DFT results

Task: estimate the Boltzmann equation in r²SCAN+rVV10 result for GaGe2SbTe6 [#1].
Answer: coherence fraction κC/(κP + κC) at 300 K from r2SCAN BTE calculations 13.00 %, ratio of κL in the most conductive direction to that in the least conductive at 300 K (Boltzmann transport, r²SCAN) 1.20, 300 K lattice thermal conductivity (LTC) in the lowest-κ direction from r2SCAN Boltzmann transport calculations 0.56 W/(m K), mean relative spectral width of the phonon modes at 300 K from Boltzmann transport theory at the r²SCAN level 2.70 % and lattice thermal conductivity (κxx + κyy + κzz)/3 at 300 K (r2SCAN, BTE) 0.63 W/(m K)